First-principles data

| compound | space group | case | method | remark | result |
|---|---|---|---|---|---|
| nickel monosilicide(110) surface | Pmmn | terminated by NiSi over NiSi | r²SCAN | - | change in distance of the outermost Ni atoms from the slab midplane on relaxation -0.06 Å; change in distance of the outermost Si atoms from the slab midplane on relaxation 0.06 Å |
| GdAl(100) surface | Pbcm | terminated by Al over Gd | r²SCAN | - | change in distance of the outermost Al atoms from the slab midplane on relaxation -0.31 Å |
| indium antimony telluride(010) surface | Immm | terminated by In3SbTe2 over In3SbTe2 | r2SCAN+rVV10 | - | change in distance of the outermost Te atoms from the slab midplane on relaxation 0.13 Å; change in distance of the outermost Sb atoms from the slab midplane on relaxation 0.05 Å |
| YPtGe(001) surface | Pnma | terminated by PtGe over Y | r²SCAN | - | change in distance of the outermost Ge atoms from the slab midplane on relaxation 0.02 Å; change in distance of the outermost Pt atoms from the slab midplane on relaxation -0.30 Å |
| Ce3CuGeS7 | P63 | (10-10) surface, ending in S over S and Ce | r²SCAN | - | change in distance of the outermost S atoms from the slab midplane on relaxation -0.04 Å |
| RbGdS2(10-11) surface | R-3m | terminated by half a layer of Rb over S | r2SCAN+rVV10 | - | change in distance of the outermost Rb atoms from the slab midplane on relaxation 0.19 Å |
| InIrO4(11-1) surface | P2_1/c | terminated by O over O and O | r²SCAN | - | change in distance of the outermost O atoms from the slab midplane on relaxation 0.02 Å |
| V12O29(100) surface | C2/m | terminated by half a layer of O over O and O | r²SCAN | - | change in distance of the outermost O atoms from the slab midplane on relaxation 0.13 Å |
| Sr4Nb2O9(10-10) surface | P6_3/m | terminated by 2 Sr (out of Sr2Nb2) over 2 O, O, O, 2 Nb (out of Sr2Nb2) and 2 O | r²SCAN | - | change in distance of the outermost Sr atoms from the slab midplane on relaxation -0.18 Å |
| half-Heusler MgNiSb(100) surface | F-43m | terminated by half a layer of Ni over MgSb | r²SCAN | - | change in distance of the outermost Ni atoms from the slab midplane on relaxation -0.31 Å |
| Ca3SiO(001) surface | Pnma | terminated by 2 Ca over Ca | r²SCAN | The ionisation energy lies outside the usual range, so it may be wrong | change in distance of the outermost Ca atoms from the slab midplane on relaxation -0.36 Å |
| BaMoO3(SeO3) | P2_1/c | (010) surface plane, terminated by half a layer of O over O, Mo, half a layer of O and Se | r²SCAN | - | change in distance of the outermost O atoms from the slab midplane on relaxation 0.05 Å |